Simulation summary

crystal; space group; theory; remark; result
SnNi2Hf2; Immm; r2SCAN; -; computed band gap 0.0 eV
CsAg2PO4; I-42m; HSE06; -; volume 16 Å³ per atom
Sn5Pd10Zr3Tm2; R-3m; PBE; 4f moments left out; net magnetic moment 0.0 μB per atom
MnAgO3; R-3; r²SCAN+U; -; net magnetic moment 0.4 μB per atom